the Pt adatom on Al-terminated fluorite PtAl2(111) (unreconstructed surface, lowest-energy termination) was studied in DFT-PBEsol (remark: the same calculation in r2SCAN missed its lab check on pure metals' adatoms; a lower form of the defect may exist), where its energy barrier to migration equals 1.79 eV and its E_a of diffusion, formation energy included, stoichiometric crystal at 300 °C equals 3.04 eV. The H-N pair (Hᵢ–N(O)) in β-gallia [C2/m] (charge 0, at a 3-fold site of O, Cs symmetry, local vibrational mode: the 2nd highest of 3, a bend or wag of H across its bond to N) was studied in DFT-r2SCAN, where its KE(defect H)/KE(mode) equals 0.94 and its KE(defect N)/KE(mode) equals 0.05. COOH(ads) → CO₂(ads) + H(ads) on the Ir(211) surface was studied in harmonic transition-state theory on optB88-vdW//rev-vdW-DF2 (remark: the same calculation in rev-vdW-DF2 missed its lab check on barriers), where its log10 of the rate constant of the forward reaction in s⁻¹ at 200 °C equals 4.0, its log10 of the rate constant of the forward reaction in s⁻¹ at 300 °C equals 5.6, its log10 of the rate constant of the forward reaction in s⁻¹ at 400 °C equals 6.8 and its log10 of the reverse rate coefficient in s⁻¹ per surface site at 300 °C, for unit coverages of the reacting species equals 3.8. Within rev-vdW-DF2, RhCl(CO)₂(ads) → Rh(CO)₂(ads) + Cl(ads) on Si-terminated RhSi(011) (MnP type, axes b < a < c) (remark: this method missed its lab check; it probably has a faster way to split) is found to have an activation energy (E_a) relative to the adsorbed reactant state of 0.17 eV and a transition-state energy referenced to the vapor-phase reactant of -3.36 eV. Within ωB97M-V/SMD//B3LYP-D4, the second transition state in the aqueous cleavage of the B-O bond of [B(OH)3-OSiH3]⁻ (a cluster model of borosilicate glass) by F⁻ (3 further explicit waters, etchant at 1 mol/L, dissociative path; at this point: B-F forms) (remark: continuum solvation is poor at so high a charge) is found to have an IAO-derived charge of the boron center of 0.92 e, a partial charge on the leaving oxygen from intrinsic atomic orbital analysis of -1.05 e and a WBI of the forming B–F bond of 0.27. the gas-phase reaction AlMeCl2(C2H4) → AlMeCl2 + C2H4 was studied in ωB97M-V//PBE0-D3(BJ) (remark: this method missed its lab check), where its bond dissociation enthalpy at 298 K equals 44.5 kJ mol⁻¹, its ΔG (298 K, 1 bar) equals 4 kJ mol⁻¹, its ΔG (500 K, 1 bar) equals -24 kJ mol⁻¹ and its ΔG (700 K, 1 bar) equals -50 kJ mol⁻¹. The reaction O-H* + Hf(NEtMe)4 → O-Hf(NEtMe)3* + HNEtMe (Hf(NEtMe)4 = tetrakis(ethylmethylamido)hafnium) at a full inhibitor layer of bis(dimethylamino)dimethylsilane (bound by SiMe2(NMe2)2 + H* → SiC4H12N* + C2H7N; 1.7 per nm²) on a-HfO₂ with an OH site density of 6.7 sites/nm² (lateral cell area 1.19 nm², under 10 Pa of gas) was studied in transition-state theory on ωB97M-V//r²SCAN+rVV10 (remark: not checked against measurements; a surface atom is drawn up, over an unknown barrier; an unconfirmed saddle; one patch of a glass that a learned potential made; with estimated vibrations), where its lg(r_net / s⁻¹) per site, competing pathways excluded, T = 150 °C equals -13.3, its lg(r_net / s⁻¹) per site, competing pathways excluded, T = 250 °C equals -11.8 and its lg(r_net / s⁻¹) per site, competing pathways excluded, T = 350 °C equals -10.8. a free-standing (-101) film of 8 cation layers cut from monoclinic (P21/c) Hf0.5Zr0.5O2 (Hf and Zr in alternate planes, with 1 × (O replaced by NH) on each face per 35 Å² cell) was studied in r²SCAN+rVV10 (remark: not checked against measurements; sensitive to the arrangement of H; the k-mesh can miss a band edge), where its χ (bulk CBM, two-surface average) equals 2.08 eV. lead-doped silicon (Fd-3m) with a substitutional dopant concentration of 7.7×10²⁰ cm⁻³ (1.56 at.%) (periodic neutral impurities, r2SCAN lattice of the undoped host, spin-orbit coupling neglected) was studied in DFT-r2SCAN (remark: the same calculation in HSE06 missed its lab check), where its calculated dopant-induced band-gap change ΔE_g between host-derived band edges equals -0.072 eV. the gas-phase reaction In(Me-amd)3 + H2O → In(OH)(Me-amd)2 + HMe-amd (Me-amd: N,N'-dimethylacetamidinato) was studied in PBE0-D3(BJ) (remark: not checked against measurements), where its enthalpy change of the reaction at 298 K equals 34.5 kJ mol⁻¹ and its reaction entropy at a temperature of 298 K and a pressure of 1 bar equals 39 J/(mol K). Within r²SCAN+rVV10, an inhibitor layer of butanal (bound by butanal → C4H8O*) on Cu₂O(100) surface bearing 5.6 bridging OH groups per nm², representing the native oxide of copper (1.43 nm² surface unit cell) (remark: this method missed its lab check on layers' densities and losses; sensitive to the site; this layer may not form) is found to have a reaction energy per newly adsorbed molecule as the surface density rises from 4.2 to 4.9 molecules/nm² of -0.51 eV and a reaction energy per newly adsorbed molecule as the surface density rises from 4.9 to 5.6 molecules/nm² of 0.12 eV. Within ωB97M-V/SMD//B3LYP-D4, the cleavage of the V–O bond by aqueous F⁻ in the VO(OH)₂-OVO(OH)₂ cluster model of V₂O₅ (3 additional explicit water molecules, 1 M etchant, pathway in which the metal first binds the incoming group) (remark: this method missed its lab check; includes the metal's uptake of water; the metal may hold too few waters; forms with a further bridge, which can be much lower, were left out) is found to have an electronic energy change on forming the reactant complex from the isolated reactants of -71.3 kJ mol⁻¹, an electronic energy ΔE of transition state 1 (hydrogen transfer and V–F bond formation) referenced to the free reactants of -58.4 kJ mol⁻¹, an electronic energy of INT1 (scissile bond intact, new group other than water bound to the metal) relative to the isolated reactants of -100.1 kJ mol⁻¹, a ΔE_elec of transition state TS2 (2-fold H transfer) vs. separated reactants of -76.6 kJ mol⁻¹, an IM2 electronic energy vs. isolated reactants (non-water ligand added to metal, target bond unbroken) of -79.9 kJ mol⁻¹ and a relative electronic energy of TS3 (V-O scission, separated reactants set to zero) of -62.9 kJ mol⁻¹. Within optB88-vdW//r²SCAN+rVV10, the reaction [C2H3O2]* + Hf(MeCp)2Me(OMe) → Me* + [C2H3O2]Hf(MeCp)2(OMe)* (Hf(MeCp)2Me(OMe) = methoxo(methyl)bis(methylcyclopentadienyl)hafnium) at a full inhibitor layer of acetic acid (bound by AcOH → C2H3O2* + ½ H2; 6.7 per nm²) on bare Cu(111) (1.48 nm² cell) (remark: not checked against measurements; a higher saddle may lie on the way; an unconfirmed saddle) is found to have a transition-state energy relative to the separated reactants of 1.79 eV and a barrier height measured from the adsorbed state of 2.59 eV. Within DFT-r2SCAN, TlCu6S4 [I4/mmm] (r2SCAN structure) is found to have an average carrier speed at the Fermi level of 2.57 ×10⁵ m/s. Within HSE06-D3(BJ)//r²SCAN+rVV10 with a ωB97M-V cluster correction, the etch step Cl2(g) → Cl (held as an anion, near the surface but with no covalent bond to it) + Cl (on the site's own Si and its neighbour Si), with the surface's Si-Si parted (the first reaction of Cl2 near the Si-Si back bond of (*Si)2(*SiCl)SiCl) on mono-Cl-terminated Si(100)-(2×1) (one Cl bonded to each dimer atom) (surface unit cell of 1.18 nm²) (remark: not checked against measurements) is found to have an E_ads before reaction (negative = bound) of -0.18 eV and a ΔE from the separated reactants to the product of 0.07 eV. Within ωB97M-V//ωB97X-D3(BJ), the gas-phase dissociation Zn(CH2SiMe3)Cl⁻ → Zn(CH2SiMe3) + Cl⁻ (remark: not checked against measurements) is found to have a dissociation energy (T = 0 K) of 1.48 eV. Within HSE06-D3(BJ) on r²SCAN+rVV10 geometries, a parallel bilayer of GaSe-type AlTe on InSe midway between AbbA BccB and AbbA CaaC stacking (registry given bottom first, anions in caps, strained to a shared lattice constant a) (remark: not checked against measurements) is found to have a potential step ΔV (upper minus lower vacuum) of 79.1 mV. the non-polar Pbcn phase of Hf₀.₅Zr₀.₅O₂ with 6.25% of the cations replaced by Ce (in-plane lattice fixed to the polar phase's (001) plane at -2% biaxial strain, most stable orientation of this phase, one Hf₁₅Zr₁₅Ce₂O₆₄ special quasirandom structure) was studied in DFT-PBEsol (remark: not checked against measurements), where its shortest lattice parameter of the pseudocubic cell equals 4.960 Å, its intermediate-length cell edge in the pseudocubic setting equals 5.155 Å and its longest edge of the pseudocubic cell equals 5.715 Å. Within a collision-limit estimate on ωB97M(2)//PBE0-D3(BJ), the gas-phase reaction Li(mmp) → Li + mmp (mmp: 1-methoxy-2-methyl-2-propoxo) (remark: not checked against measurements) is found to have a log10 of an upper bound on the high-pressure rate constant in s⁻¹ at 200 °C of -28.9, a log10 of an upper bound on the high-pressure rate constant in s⁻¹ at 300 °C of -20.9 and a log10 of an upper bound on the high-pressure rate constant in s⁻¹ at 400 °C of -15.3. Within RPBE on rescaled r²SCAN geometries, cleavage through a sheet of interstitial H in the (111) plane of Al [Fm-3m] (4.84 H per nm² or 1 per 3 primitive cells of the plane, neutral cell, cut between atomic planes 2.30 Å apart) is found to have a change in relaxed work of separation per H atom (bulk-to-surface segregation energy, negative if embrittling) of -0.52 eV and a relative change in relaxed work of separation with respect to the pure crystal of -25.9 %. the dissociation step SiCl(a) → Cl(a) + Si(a) on Ni₂Si(100) (δ phase, Ni termination, b < a < c) was studied in optB88-vdW//rev-vdW-DF2 (remark: not checked against measurements; the surface itself rearranges), where its ΔE_rxn (species adsorbed separately) equals -0.17 eV. C in an interstitial position in wurtzite cadmium selenide [P6₃mc] (at the chemical-potential limit giving the lowest formation energy, Δμ(C) = 0 eV (elemental reference)) was studied in r²SCAN+rVV10 with HSE06 band edges (remark: a lower state may be missing; the defect may not keep this charge in a larger cell; an unsure finite-size correction; not checked against measurements), where its E_f(q = +4, E_F = E_VBM) equals 3.92 eV. Within DFT-r2SCAN, the 12 non-hydroxyl O atoms (those within 4 Å of the defect) at interstitial H (charge +1; as a hydroxyl; nearest metals In at 2.4 Å, In at 2.8 Å, In at 2.8 Å, In at 2.9 Å and Ga at 3.0 Å) in amorphous phase of In-Ga-Zn-O with 4:1:1 cation stoichiometry (remark: not checked against measurements; a learned potential made the glass; without the cell's charged background, about 0.2 eV higher per unit of positive charge) is found to have a mean O 1s binding energy shift in the initial-state approximation, relative to the same atoms without the defect of 0.10 eV. Within optB88-vdW//rev-vdW-DF2, the fragmentation of adsorbed SiCl₃OH into SiCl₃ and OH adspecies on Si-terminated Mo₃Si(110) (remark: not checked against measurements) is found to have a ΔE_rxn (species adsorbed separately) of -0.61 eV.